Formula; System; Method; Remark; new Sn-O bond length in the product [angstrom]
monoclinic ZrO2(-111), hydroxylated with 2.3 nm⁻² terminal OH, 2.3 nm⁻² bridging OH and 2.3 nm⁻² H2O; reaction O-H* + Sn(NMe2)4 → O-Sn(NMe2)3* + HNMe2 (first ligand exchange), 1.33 nm² cell; r²SCAN+rVV10; -; 1.98
hydroxylated rutile SnO2(110) with 4.7 terminal and 4.7 bridging OH groups per nm²; reaction O-H* + SnCl2 → O-SnCl* + HCl (first ligand exchange), 1.29 nm² cell; r²SCAN+rVV10; sensitive to the slab's thickness; 2.01